Formula & Symmetry & Functional & Result \\
\hline
BaPb2Ti2O7 & R32 & r2SCAN meta-GGA & mean Ba Bader volume 26.9 Å^3; mean Pb Bader volume 28.1 Å^3; mean Ti Bader volume 8.5 Å^3; mean O Bader volume 18.6 Å^3 \\
SrSnSb & P4/nmm & r2SCAN+rVV10 & real permittivity ε′ at 633 nm 4.9; absorptive part ε2 of the complex permittivity for 633 nm light 10 \\
CdZnAsI & R3m & r2SCAN + SOC & SOC-induced valence-band spin splitting 0.00 meV; conduction-electron spin splitting 0.00 meV; conduction-band spin-splitting coefficient α 0.25 eV Å \\
KAc2PaSe6 & R3 & r2SCAN+rVV10 & in-plane (ab) hole effective mass 5.2 m0; hole effective mass along the c axis 4.1 m0 \\
Ca8Pd2Sn & C2/m & r2SCAN meta-GGA & plasma frequency ωp 2.40 eV; vF,rms 3.72 ×10⁵ m/s; ρ0 × λ 33.4 ×10⁻¹⁶ Ω m²; minimum unscreened plasma frequency 1.94 eV; maximum Drude plasma frequency 2.73 eV; resistivity × MFP along the best axis 26.1 ×10⁻¹⁶ Ω m² \\
La3Al2Si4 & C2/m & r2SCAN meta-GGA & B0 81 GPa \\
TlCaYCl6 & P-31c & r2SCAN+rVV10 & yttrium electric field gradient (Vzz) 0.179 ×10²¹ V/m²; asymmetry parameter of the electric field gradient at Y 0.00; chlorine electric field gradient (Vzz) -3.41 ×10²¹ V/m²; asymmetry parameter of the electric field gradient at Cl 0.68; magnitude of the Cl quadrupole coupling constant 6.75 MHz; highest pure quadrupole resonance frequency of chlorine 3.62 MHz \\
CoRhPt & I4mm & r2SCAN meta-GGA & ratio of absorption cross-section to particle volume for a small sphere suspended in water at wavelengths of 400 to 700 nm 11 μm²/μm³; ratio of absorption cross-section to particle volume for a small sphere suspended in water at wavelengths of 700 to 1350 nm 2.4 μm²/μm³ \\
NbW2MoS8 & Pmm2 & r2SCAN+rVV10 & L* value 65; a* value 1; colour coordinate b* -7; chroma C* 7 \\
Cs3Mg2CdCl9 & P-3m1 & r2SCAN+rVV10 & energy separation between the two highest valence bands 0.00 eV \\
Mn2Pd9Te & P4/mmm & r2SCAN meta-GGA & manganese electric field gradient (Vzz) 0.25 ×10²¹ V/m²; asymmetry parameter of the electric field gradient at Mn 0.00; magnitude of the Mn quadrupole coupling constant 2.01 MHz; highest pure quadrupole resonance frequency of manganese 0.602 MHz; tellurium electric field gradient (Vzz) 8.47 ×10²¹ V/m²; asymmetry parameter of the electric field gradient at Te 0.00 \\
Ta2NbSe4S2 & P3m1 & r2SCAN+rVV10 & NN Nb–S separation 2.50 Å; NN Ta–Se separation 2.59 Å \\
SrGaO(BO3) & Pbam & HSE06 hybrid DFT & theoretical minimum direct band gap 5.60 eV; theoretical Eg (with SOC) 5.60 eV \\
CaSnBi & Cmcm & r2SCAN+rVV10 & plasma frequency ωp 5.70 eV; vF,rms 8.61 ×10⁵ m/s; ρ0 × λ 14.3 ×10⁻¹⁶ Ω m²; minimum unscreened plasma frequency 5.21 eV; maximum Drude plasma frequency 6.54 eV; resistivity × MFP along the best axis 11.6 ×10⁻¹⁶ Ω m² \\
LaBiO2S & P21/m & r2SCAN meta-GGA & La 5d orbital occupancy per atom 1.3; occupied La 5d band center relative to the valence band maximum -2.71 eV; La 4f orbital occupancy per atom 0.2; occupied La 4f band center relative to the valence band maximum -1.79 eV; Bi 6s orbital occupancy per atom 1.8; occupied Bi 6s band center relative to the valence band maximum -8.79 eV \\
Ta4NiGa & P4/mcc & r2SCAN meta-GGA & mean Ta Bader volume 16.6 Å^3; mean Ni Bader volume 14.2 Å^3; mean Ga Bader volume 16.4 Å^3 \\